Simulation summary

[r²SCAN+rVV10] amorphous SiO2 surface bearing 1.4 free OH groups per square nanometer, etch step (*O)2SiF2 + HF(g) → (*O)SiF3 + *OH (HF breaking the Si-O back bond; once the site has reacted with 1 HF), attack on the 1.60 Å bond of the Si with pre-reaction bonds to F (1.58, 1.58 Å) and O (1.59, 1.60 Å), in a cell of 1.45 nm² (remark: one patch of a glass that a learned potential made; one site of one small amorphous model; the surface is metastable, as it has a lower form; charges from the smooth valence density): Bader charge of the reacting O atom at the transition state = -1.57 e, Bader charge of the reacting Si atom at the transition state = 3.28 e, Bader charge of the reacting F atom at the transition state = -0.79 e, Bader charge of the reacting H atom at the transition state = 0.70 e